First-principles data

Cd8S3Se5 (P2/m) / PET-OMAD-S (machine-learned potential) / bulk modulus: 73 GPa
BaPbW2O8 (I-4) / PET-MAD-S 1.6 (machine-learned potential) / bulk modulus: 68 GPa
GaAl2Sb3 (#119) / DFT (r2SCAN) / bulk modulus: 55 GPa
BaAl2HfO6 (#123) / MACE-MPA-0+D3(BJ) (machine-learned potential) / bulk modulus: 186 GPa
Pt2Cu3Al5 (P4/mmm) / PET-OMat-S (machine-learned potential) / bulk modulus: 137 GPa
Hf2Zr3VN6 (P3m1) / PET-OMAD-S (machine-learned potential) / bulk modulus: 248 GPa
Fe2RuPd (Pmmm) / PET-OMat-S (machine-learned potential) / bulk modulus: 120 GPa
rock-salt yttrium mononitride / MACE-MPA-0 (machine-learned potential) / bulk modulus: 158 GPa
cadmium thiogallate (CdGa2S4) / AM05 / bulk modulus: 38 GPa
ordered Mg0.75Zn0.25O (#123) / DFT (PBE) / bulk modulus: 154 GPa
Zr7As4O8 (#2) / SevenNet-l3i5 (machine-learned potential) (remark: doubtful: it relaxed to a cell whose proportions differ from the given one's by over 8%) / bulk modulus: 90 GPa
RuCu2Al (#216) / SevenNet-0 (machine-learned potential) / bulk modulus: 167 GPa
MgCd4S4Se (R3m) / PET-OMat-S (machine-learned potential) / bulk modulus: 51 GPa
PtNiAgCu5 (#25) / SevenNet-0 (machine-learned potential) / bulk modulus: 152 GPa
MgAl7 (#166) / PET-MAD-S 1.6 (machine-learned potential) / bulk modulus: 77 GPa
In2GaAlSe6 (#187) / MACE-MPA-0 (machine-learned potential) / bulk modulus: 58 GPa